Within RPBE, Mo at the Σ3 (112)[1-10] symmetric tilt grain boundary in bcc W (one solute atom per 0.74 nm²) (remark: the same calculation in r2SCAN missed its lab check) is found to have a ΔE_seg for the most stable segregation site, bulk W substitutional reference (negative = attractive) of -0.04 eV.